First-principles data

tetragonal MgSc6HfAs8O32 (space group I-42m, tetragonal), neutral missing oxygen atom by DFT-r2SCAN -> change in net spin moment caused by a single vacancy 0.00 μB
tetragonal VNa3O4 (space group I-42m, tetragonal), neutral missing oxygen atom by r²SCAN+U -> change in net spin moment caused by a single vacancy 0.00 μB